Calculated properties

Q: What does HSE06 + Boltzmann transport with a constant mean free path give for Sc₅Pt₉Si₇ (space group No. 174) (r2SCAN structure) (remark: not checked against measurements)?
A: The transverse orbital magnetoresistance Δρ/ρ (averaged over three axes, with field times mean free path at 100 T nm) is 1.1 %, the transverse orbital magnetoresistance Δρ/ρ (averaged over three axes, with field times mean free path at 1000 T nm) is 51 %, the longitudinal orbital magnetoresistance Δρ/ρ (averaged over three axes, with field times mean free path at 100 T nm) is 0.59 % and the longitudinal orbital magnetoresistance Δρ/ρ (averaged over three axes, with field times mean free path at 1000 T nm) is 24 %.